* reaction between SiF3(SiH(SiH3)2) and H2O2 forming SiF3(OSiH(SiH3)2) and H2O in aqueous solution, 1 mol dm⁻³ in pure water, undissociated forms, no explicit solvent: LC-ωPBE-D3(BJ)/SMD//B3LYP-D4 (remark: checked against only a few measurements) Gibbs energy of reaction at 25 °C -500.4 kJ/mol
* otherwise bare Y2O3(111) slab in the bixbyite structure carrying 9.3 adsorbed HBr per nm², in-plane supercell area: 1.94 nm2: RPBE//r2SCAN+rVV10 (remark: a rebuilt layer, which a real surface needn't reach) shift of the vacuum level from the unmodified surface (against the potential deep in the slab) 1.34 eV
* individual Bi atom on an uncovered MgO(100) substrate: transition-state theory on r2SCAN+rVV10 (remark: this method missed its lab check on barriers; assumes that the spin changes freely along the path; the prefactor is assumed, and may be tenfold off; only a scale, as the barrier is under 3 kT) rate per path of hopping in the easiest direction (100 °C) 6.7e+11 s⁻¹, rate per path of hopping in the easiest direction (250 °C) 1.9e+12 s⁻¹, rate per path of hopping in the easiest direction (400 °C) 3.6e+12 s⁻¹
* o-Hf0.5Zr0.5O2(100)/a-SiO2 heterostructure, Hf atom (bonded to 5 O at 1.99 to 2.46 Å and 2 F at 2.16 to 2.26 Å; bonded to the added F; 0.7 Å into the orthorhombic Hf0.5Zr0.5O2 from the interface) at an O vacancy with added 2 F (charge 0; 0.7 Å into the orthorhombic Hf0.5Zr0.5O2 from the interface) in a stack: PBEsol ΔSCF on HSE06 geometries (remark: atoms' shifts narrowly missed their lab check; one small model of the interface; the alloy is an ordered stand-in; the frozen core made Hf's shifts 21% too large in test molecules) core-level Hf 4f binding-energy shift (relative to the same atom without the defect) 0.64 eV, initial-state part of the Hf 4f shift (relative to the same atom without the defect) 0.61 eV, final-state (screening) part of the Hf 4f shift (relative to the same atom without the defect) 0.03 eV
* clean low-quartz SiO2(0001) terminated by siloxane bridges, gain peak (mostly the antisymmetric C-H stretch of CH3 bonded to N; the lower in wavenumber of 2 such) in the infrared difference spectrum (after less before, reacting groups only, field normal to the surface, 20 cm-1 line width) of the step SiMe3(NMe2) → SiMe3* + NMe2*, slab model with a cell area of 1.4 nm²: r2SCAN+rVV10 (remark: such values missed their lab check in r2SCAN+rVV10; the product may have lower forms) harmonic wavenumber 3024 cm-1
* Si, Si-Sb pair (Si_i–Sb_Si), total magnetic moment 1 μB for q = +2 and 0 μB for q = +1: hybrid DFT (HSE06) (remark: it has rearranged away from the named sites; the pair isn't bound at some charges; such energies were too low in their lab check) vertical emission energy if radiative (electron capture at charge +2) 0.67 eV, vertical photoionization energy (electron release from charge +1) 1.05 eV, vertical emission energy if radiative (hole capture at charge +1) 0.09 eV, vertical photoionization energy (hole release from charge +2) 0.47 eV
* bixbyite La2O3, Pd interstitial (Pd_i), at the chemical-potential limit giving the lowest formation energy, Δμ(Pd) = 0 eV (elemental reference): r2SCAN with HSE06 band edges (remark: a lower state may be missing; not checked against measurements) formation energy with Fermi level in mid gap 2.21 eV
* zinc-blende AlAs (space group F-43m), interstitial In, in the lowest form on its migration path: DFT (r2SCAN) (remark: a rival form or path lies close; not checked against measurements) isotropic principal value of the elastic dipole (positive if it expands the crystal) (charge +1, Fermi level at the valence band top) 11.8 eV
* the reaction RuF5* + H* → RuF4* + HF* on Ru(0001) precovered with 11.8 H per nm², 1.02 nm² cell: harmonic transition-state theory on r2SCAN+rVV10//rev-vdW-DF2 (remark: the same calculation in rev-vdW-DF2 missed its lab check on clean surfaces' barriers; only an estimate, as no saddle converged; may be too fast, as any rise to the separated fragments isn't counted) log10 of the forward rate constant in s⁻¹ (200 °C, per site at unit coverages) -3.6, log10 of the forward rate constant in s⁻¹ (300 °C, per site at unit coverages) -0.6, log10 of the forward rate constant in s⁻¹ (400 °C, per site at unit coverages) 1.6
* wurtzite CdS (P63mc) with Br on 2.78% of the S sites (5.5×10²⁰ cm⁻³), periodic array of neutral dopants, at the undoped r2SCAN+rVV10 lattice, no spin-orbit coupling: LAK on r2SCAN geometries (remark: the same calculation in HSE06 missed its lab check) Fermi level above the valence band edge 2.866 eV, rise of the absorption edge 1.003 eV, optical effective mass of the electrons 0.385 m_e, unscreened plasma energy 1.41 eV
* InP (110) surface, otherwise clean, reaction Cl* + H* → HCl(g) (recombinative desorption) at two top atoms that face each other across a trough (In-Cl and P-H), 1.47 nm² simulation cell: rev-vdW-DF2//r2SCAN+rVV10 (remark: r2SCAN+rVV10 missed its lab check on barriers; the saddle may be that of another motion) activation barrier 0.95 eV, reverse barrier (from the adsorbed products) 0.00 eV, overall barrier (largest rise from any state to a later one, desorption included) 1.23 eV
* clean Mo(110) surface, one impact of a neutral 50 eV Ar atom, incidence along the surface normal, impact parameters of 1.56 Å and 1.68 Å with respect to two first-layer Mo atoms, surface temperature 0 K, depth counted downward from the top host atom: r2SCAN molecular dynamics (remark: one trajectory, not a mean) kinetic energy of the slab (at 0.8 fs) 0.00 eV, kinetic energy of the slab (at 5 fs) 0.00 eV, kinetic energy of the slab (at 9.2 fs) 0.00 eV, kinetic energy of the slab (at 13.4 fs) 0.00 eV, kinetic energy of the slab (at 17.7 fs) 0.04 eV, kinetic energy of the slab (at 22.4 fs) 0.71 eV
* the gas-phase ligand exchange RuCl4 + Si2H6 → RuHCl3 + SiH3SiH2Cl: transition-state theory with Eckart tunneling on r2SCAN-D4//ωB97X-D3(BJ) (ωB97X-V for some structures) (remark: not checked against measurements; a ground state's spin is unsure; a lower saddle may exist) log10 of the rate constant in cm³ molecule⁻¹ s⁻¹ (100 °C, high-pressure limit) -21.6, log10 of the rate constant in cm³ molecule⁻¹ s⁻¹ (200 °C, high-pressure limit) -20.0, log10 of the rate constant in cm³ molecule⁻¹ s⁻¹ (300 °C, high-pressure limit) -18.9, log10 of the rate constant in cm³ molecule⁻¹ s⁻¹ (400 °C, high-pressure limit) -18.1
* In-Ga-Zn oxide (amorphous, 1:1:2 metal atomic ratio), O atom (neighbours Ga at 1.85 Å (which has 4 O), Zn at 1.99 Å (3 O), Zn at 2.07 Å (3 O), Zn at 2.10 Å (4 O); 2.45 Å from the defect) at an O vacancy (charge 0; the missing O was bonded to 1 Ga and 3 Zn; nearest metals Ga at 1.4 Å, Zn at 1.7 Å, Zn at 1.7 Å, Zn at 2.3 Å and Zn at 3.3 Å), broadening width 1 eV, energies corrected to reproduce the experimental peak in ZnO: LAK with a full core hole on r2SCAN geometries (remark: such values missed their lab check; a learned potential made the glass) onset of the O K-edge absorption (where the cross-section reaches 0.25 Mb) 531.93 eV, centroid of the O K-edge absorption (over 528 to 548 eV) 538.60 eV, peak energy of the O K-edge absorption (the only peak) 534.6 eV
* a free-standing (001) film of 6 cation layers cut from monoclinic (P21/c) Hf0.5Zr0.5O2, Hf and Zr in alternate planes, 2×1 cell, bare, doped with 1 Si for Hf per 53 Å² cell, dopants in the outermost cation layer at the face with the lower vacuum level before doping: r2SCAN+rVV10 (remark: not checked against measurements; includes a lasting rearrangement of the host) solution energy (taking up α-cristobalite and giving off monoclinic HfO2) -0.458 eV per Si, change on doping in the vacuum-level step (face with the higher vacuum level before doping minus face with the lower vacuum level before doping) -0.78 eV
* RuSi (space group No. 221), Ar interstitial (Ar_i), Ar replaces Si and the displaced Si goes off-lattice (lowest-energy site), 8 Ru/7 Si neighbours, vs. Ar gas: PBEsol on rescaled r2SCAN geometries (remark: not checked against measurements; the small cell strains the interstitial, raising its energy) solution energy (without zero-point energy) 13.18 eV, solution energy (with zero-point energy from r2SCAN) 13.24 eV
* Al(C2H5)3* → Al(C2H5)2* + C2H5* on Al-terminated RuAl(100) with 1.9 PF3 nm⁻² preadsorbed, periodic surface cell of 1.07 square nanometres: optB88-vdW//rev-vdW-DF2 (remark: the same calculation in rev-vdW-DF2 missed its lab check on clean surfaces' barriers; no saddle, and the path may rise further) energy of the proposed path's top relative to the gas-phase reactant -1.50 eV
* AlN, vacancy-Si pair (V_Al–Si_Al), charge -1, spin 1/2, about C1 symmetry, nucleus: Si with 4 N at 1.68 to 1.81 Å, part of the defect, 5.02 Å from the atom with the most spin: hybrid DFT (HSE06) (remark: the isotropic part lacks core polarization) isotropic ²⁹Si hyperfine coupling a -0.36 MHz, axial ²⁹Si hyperfine coupling b (A∥ = a + 2b) -0.15 MHz
* InGaZnO4 in the amorphous state, Zn atom (bonded to 4 O; 3.88 Å from the defect) at an O vacancy holding one H (charge -1; as H on metal; the missing O was bonded to 1 Ga and 3 Zn; nearest metals Zn at 1.6 Å, Zn at 1.8 Å, Ga at 1.9 Å, Zn at 2.0 Å and In at 3.4 Å): DFT (r2SCAN) (remark: such values missed their lab check; a learned potential made the glass; metals trap two of the electrons, and in HSE06 such forms are almost never as stable as charge +1) quadrupole coupling C_Q of ⁶⁷Zn 15.2 MHz, field-gradient asymmetry η 0.70
* bixbyite In2O3 (space group Ia-3), B on In's site, C2-symmetric In site, charge +3, 1 unpaired electron, B relaxed off the site, no free-carrier scattering: PBEsol (partly with r2SCAN force constants) + T-matrix and Boltzmann transport (remark: the same calculation in r2SCAN missed its lab check on dopants that give free carriers; the defect's scattering is probably a little low; leaves out scattering by the defect's spin or reorientation; rough, as an atom is too loosely held to be harmonic) threshold defect concentration (lowering the lattice thermal conductivity at 300 K by 10%) 1.6e+19 cm⁻³, threshold defect concentration (lowering the lattice thermal conductivity at 300 K by 50%) 3e+20 cm⁻³
* clean Ir(111) surface, band of the rock of CH3 bonded to Al (mixed with the Al-C stretch of CH3 bonded to Al; 2 modes per cell) at the reacting site before the step Cl* + AlMe2* → AlMe2Cl (earlier: AlMe2Cl monomer dissociates at its bond to Cl), slab model with a cell area of 1.0 nm²: rev-vdW-DF2 (remark: not checked against measurements) infrared intensity (per cell, field normal to the surface) 9.2 km/mol
* complex of one nitrogen vacancy and 2 fluorine atoms near the interface of Si3N4 on the polar surfaces of GaN, GaN(000-1)/a-Si3N4, N face, interface 2, distance 1.4 Å into a-Si3N4: DFT (r2SCAN) (remark: one site in one model; one charge is only metastable; the same calculation in HSE06 missed its lab check) transition level above valence band of GaN (+1/0) 2.48 eV
* amorphous In-Zn oxide (In:Zn = 1:3), O atom (neighbours Zn at 2.01 Å (which has 4 O), Zn at 2.05 Å (4 O), Zn at 2.06 Å (4 O), In at 2.18 Å (5 O)), defect-free, quenched sample 5: r2SCAN ΔSCF (remark: not checked against measurements; a learned potential made the glass) core-level O 1s binding-energy shift (relative to its element's mean in the defect-free film) 0.12 eV
* a-InZnO (In:Zn = 2:1), O atom (neighbours In at 2.11 Å (which has 5 O), In at 2.13 Å (5 O), In at 2.14 Å (5 O), Zn at 2.29 Å (3 O); 3.41 Å from the defect) at an O vacancy holding one H (charge -1; as H on metal; the missing O was bonded to 4 In; nearest metals In at 1.7 Å, In at 2.4 Å, In at 2.5 Å, In at 2.5 Å and Zn at 2.8 Å): r2SCAN ΔSCF (remark: not checked against measurements; a learned potential made the glass; it may ionize in a larger cell; metals trap two of the electrons, and in HSE06 such forms are almost never as stable as charge +1; includes a lasting rearrangement of the glass; without the cell's charged background, about 0.2 eV higher per unit of positive charge) core-level O 1s binding-energy shift (relative to its element's mean in the defect-free film) 0.21 eV